{"compound": "amorphous SiO2 surface bearing 4.1 OH groups per nm²", "system": "reaction C5H9O2* + H* → tBuCOOH at a full inhibitor layer of pivalic acid (bound by tBuCOOH + OH* → C5H9O2* + H2O; 2.8 per nm²), 1.45 nm² cell", "method": "rev-vdW-DF2//r²SCAN+rVV10", "remark": "r2SCAN+rVV10 missed its lab check on layers' densities and losses; an approximate top, which may be no true saddle; an unconfirmed saddle; one patch of a glass that a learned potential made; the saddle covers only part of the step; the slab has a lower form", "activation barrier [eV]": 1.05}
{"compound": "amorphous InGaZnO4 with a low mass density of 5.24 g cm⁻³", "system": "In atom (bonded to 6 O; 2.91 Å from the defect) at interstitial H (charge +1; as a hydroxyl; nearest metals Ga at 2.4 Å, Zn at 2.5 Å, In at 2.9 Å, Zn at 2.9 Å and Zn at 3.0 Å)", "method": "HSE06 on r²SCAN geometries", "remark": "such values missed their lab check, which had only other elements; a learned potential made the glass; includes a lasting rearrangement of the glass; the sign means little, as η is near 1", "nuclear quadrupole interaction constant C_Q(¹¹⁵In) [MHz]": 235}
{"compound": "Mo", "space_group": "Im-3m", "system": "solute element Mn at the (110)-oriented free surface, unreconstructed, with the step along [1-11], on the vicinal (5 4 -1) surface with terraces 11.5 Å wide, one Mn per 8.1 Å of step, with Mn in place of a step-edge Mo atom", "method": "GGA-PBEsol", "μ(Mn) [Bohr magnetons]": 2.8}
{"compound": "the reaction CH3CCH2* → CH3CCH* + H* on Al-terminated γ-TiAl(110)", "method": "rev-vdW-DF2", "remark": "not checked against measurements", "reaction energy for separately adsorbed reactants and products [eV]": -0.74}
{"compound": "AlB2-type BaGa2", "system": "r2SCAN structure", "method": "LAK", "ballistic-limit conductance per cross-sectional area, current crossing the (0001) plane [×10¹⁵ S/m²]": 0.141, "ballistic-limit conductance per cross-sectional area, current crossing the (10-10) plane [×10¹⁵ S/m²]": 0.328, "ballistic-limit conductance per cross-sectional area, current crossing the (11-20) plane [×10¹⁵ S/m²]": 0.324, "ballistic-limit conductance per cross-sectional area, current crossing the (10-11) plane [×10¹⁵ S/m²]": 0.286}
{"compound": "TiSi2", "space_group": "Fddd", "system": "F bound to the Si vacancy, F next to 2 Ti and 1 Si", "method": "PBEsol on rescaled r²SCAN geometries", "remark": "not checked against measurements", "binding energy E_b between the vacancy and the F interstitial (zero-point vibrations omitted, positive if binding is favourable) [eV]": 3.13, "vacancy trap binding energy for the fluorine interstitial (attraction positive, r2SCAN ZPVE included) [eV]": 3.13}
{"compound": "solid AlF3", "space_group": "R-3c", "system": "etch reaction AlF3(s) + HBr(g) → AlF2Br(g) + HF(g)", "method": "HSE06-D3(BJ)//r²SCAN+rVV10", "remark": "only r2SCAN+rVV10 has a lab check's verdict", "overall reaction energy, normalized per atom removed [eV]": 3.28}
{"compound": "decomposition Rh(CH2CHCH2)* → Rh(CH2CHCH)* + H* over MnP-structured RhSi (011), Si termination, axes b < a < c", "method": "RPBE//rev-vdW-DF2", "remark": "this method puts whole depositions too far uphill", "reaction energy for separately adsorbed reactants and products [eV]": 0.83}